Computed values

[HSE06 + SOC] Y2GeO4(CO3) (space group P-1), electrons: thermoelectric power (TEP) at 600 K with doping of 1e+18 per cubic centimetre = -524 μV/K, thermoelectric power (TEP) at 600 K with doping of 1e+19 per cubic centimetre = -328 μV/K, thermoelectric power (TEP) at 600 K with doping of 1e+20 per cubic centimetre = -151 μV/K, thermoelectric power (TEP) at 600 K with doping of 1e+21 per cubic centimetre = -57 μV/K